Task: estimate the v2-sregTM result for HfV2C2 (C2/m) (C2/m-type ordering).
Answer: density of states within about 0.4 eV of the Fermi level 0.552 states/eV per atom

Q: What does LDA give for Fe8Au (Immm) (antiferromagnetic order between adjacent (001) planes) (remark: doubtful: the cells may differ in a second way, such as a distortion that only some of them made, so their differences needn't come from the stated change)?
A: The density of states within about 0.4 eV of the Fermi level is 1.319 states/eV per atom and the largest spin moment on one atom is 1.607 μB.

Task: estimate the rVV10 result for AlBNP (P3m1).
Answer: density of states within about 0.4 eV of the Fermi level 0.149 states/eV per atom

Q: What does PBEsol give for FeZrF6 (P4/mmm) (P4/mmm site ordering, fraction of unlike pairs = 67%)?
A: The density of states within about 0.4 eV of the Fermi level is 0.397 states/eV per atom, the spin polarisation near the Fermi level is -98.70 %, the largest spin moment on one atom is 3.450 μB and the energy relative to the Fm-3m order is 50.24 meV/atom.

Q: What does PBEsol give for TiNb2WCo2 (I4mm) (-1.5% biaxial strain parallel to (001))?
A: The density of states within about 0.4 eV of the Fermi level is 1.097 states/eV per atom, the energy relative to the unstrained cell is 7.939 meV/atom and the mean in-plane stress, positive in tension is -5.809 GPa.

Task: estimate the PBEsol result for Fe4Co8Al3Si (Pm-3m).
Answer: density of states within about 0.4 eV of the Fermi level 0.646 states/eV per atom, spin polarisation near the Fermi level -33.68 % and largest spin moment on one atom 2.726 μB

Q: What does BLYP give for Ag9Al5Ga (R3) (remark: doubtful)?
A: The density of states within about 0.4 eV of the Fermi level is 0.262 states/eV per atom.

Task: estimate the PBEsol result for Zn5CrNi2O8 (P4/mmm).
Answer: density of states within about 0.4 eV of the Fermi level 0.234 states/eV per atom, spin polarisation near the Fermi level -43.15 % and largest spin moment on one atom 2.786 μB

Q: What does optB88-vdW give for Ta3WAl12 (Immm)?
A: The density of states within about 0.4 eV of the Fermi level is 0.280 states/eV per atom.

Q: What does HSEsol give for Cr2B (Fddd) (+3.6% biaxial strain in the (001) plane, other dimensions held)?
A: The density of states within about 0.4 eV of the Fermi level is 0.510 states/eV per atom.

Q: What does MS2 give for Ba3FeSn2O9 (P-3m1)?
A: The density of states within about 0.4 eV of the Fermi level is 0.092 states/eV per atom, the spin polarisation near the Fermi level is 96.91 % and the largest spin moment on one atom is 3.410 μB.

Q: What does HSE06+D3(BJ) give for W2VSnS8 (Imm2) (-1.5% biaxial strain in the (010) plane) (remark: doubtful: the cells may be in different spin or electronic states, so their differences needn't come from the stated change)?
A: The density of states within about 0.4 eV of the Fermi level is 0.150 states/eV per atom, the spin polarisation near the Fermi level is 30.21 % and the largest spin moment on one atom is 1.355 μB.

Task: estimate the WC result for Mg2V3O8 (C2/m).
Answer: density of states within about 0.4 eV of the Fermi level 0.274 states/eV per atom, spin polarisation near the Fermi level 52.28 % and largest spin moment on one atom 0.757 μB

Q: What does HSE06 give for Zr6FeCd5 (Immm) (external pressure of 6 GPa)?
A: The density of states within about 0.4 eV of the Fermi level is 0.379 states/eV per atom.

Task: estimate the PBEsol result for Pd8Ni3Pt (P1).
Answer: density of states within about 0.4 eV of the Fermi level 1.598 states/eV per atom, spin polarisation near the Fermi level -42.36 % and largest spin moment on one atom 0.937 μB

Q: What does GFN1-xTB (tight binding) give for WTiMo2S8 (Imm2)?
A: The density of states within about 0.4 eV of the Fermi level is 0.320 states/eV per atom.

Task: estimate the HSE06 result for Ti10B5CSi4 (Pm) (uniaxial strain ε = +0.5% along [100]).
Answer: density of states within about 0.4 eV of the Fermi level 0.328 states/eV per atom

Q: What does SCAN+rVV10 give for Sb3AsTe3 (R-3m) (remark: doubtful)?
A: The density of states within about 0.4 eV of the Fermi level is 0.192 states/eV per atom.

Q: What does LAK give for Ti2NbCo4Ge4 (Immm)?
A: The density of states within about 0.4 eV of the Fermi level is 0.628 states/eV per atom.

Q: What does WC give for Mg2Pd5Ag3Au2 (Cm) (external pressure of 5 GPa)?
A: The density of states within about 0.4 eV of the Fermi level is 0.350 states/eV per atom.

Q: What does LDA give for ordered NbTe0.25S1.75 (P3m1)?
A: The density of states within about 0.4 eV of the Fermi level is 0.550 states/eV per atom.

Q: What does HSE06+D3(BJ) give for W4Te7S (Pm)?
A: The density of states within about 0.4 eV of the Fermi level is 0.140 states/eV per atom.

Task: estimate the optB86b-vdW result for Ni5S5O3 (Cm).
Answer: density of states within about 0.4 eV of the Fermi level 0.632 states/eV per atom

Q: What does HSE06 give for Al3VC2P2 (P-3m1)?
A: The density of states within about 0.4 eV of the Fermi level is 0.268 states/eV per atom.